DFT results

transition-state theory on HSE06-D3(BJ)//r2SCAN+rVV10 gives (ethylcyclopentadienyl)(pyrrolyl)ruthenium adsorbed on a full inhibitor layer of bis(dimethylamino)dimethylsilane (bound by SiMe2(NMe2)2 + H* → SiC4H12N* + C2H7N; 2.1 per nm²) on a-SiO2 slab with 4.1 surface OH per nm² (1.45 nm² supercell) (remark: not checked against measurements; one patch of a glass that a learned potential made; the slab has a lower form; with estimated vibrations) an Arrhenius parameter E_a of molecular desorption at 250 °C of 0.61 eV, a log10 of the molecular desorption rate constant in s⁻¹ at 150 °C of 10.6, a log10 of the molecular desorption rate constant in s⁻¹ at 250 °C of 12.0 and a log10 of the molecular desorption rate constant in s⁻¹ at 350 °C of 13.0.
transition-state theory on r2SCAN+rVV10 gives tetrakis(ethylmethylamido)hafnium adsorbed on a full inhibitor layer of butanal (bound by butanal → C4H8O*; 0.9 per nm²) on amorphous Si3N4 with 4.3 NH2 and 4.3 NH per nm² (1.16 nm² cell) (remark: not checked against measurements; crowded by its periodic images; one patch of a glass that a learned potential made; the slab has a lower form; with estimated vibrations) an Arrhenius parameter E_a of molecular desorption at 250 °C of 1.19 eV, a log10(A_des / s⁻¹) for molecular desorption at 250 °C of 20.4, a log10 of the molecular desorption rate constant in s⁻¹ at 150 °C of 6.3, a log10 of the molecular desorption rate constant in s⁻¹ at 250 °C of 9.0 and a log10 of the molecular desorption rate constant in s⁻¹ at 350 °C of 10.8.